formula & space group & theory & calculated band gap [eV] \\
\hline
AgTeAt & C2/m & HSE & 0.75 \\
Na(O$_2$)$_4$ & R$\bar{3}$m & r²SCAN & 0.00 \\
C$_{22}$H$_{12}$Br$_4$FeO$_2$S$_{16}$ & P1 & HSE & 0.00 \\
Cr$_3$Se$_2$S$_2$ & C2/m & r²SCAN & 0.00 \\